{"formula": "Na2PuCuSb2", "sg": "No. 26", "xc": "r2SCAN+rVV10", "energy of formation [eV per atom]": -0.6}
{"formula": "HfFe2Pd9", "sg": "P4/mmm", "xc": "r2SCAN", "energy of formation [eV per atom]": -0.4}